Simulation summary

Crystal	Symmetry	Theory	Shear modulus [GPa]	E [GPa]
CdMn2S3	Cc	r2SCAN	18	48
BaScAlTe4	I-4	r2SCAN+rVV10	12	30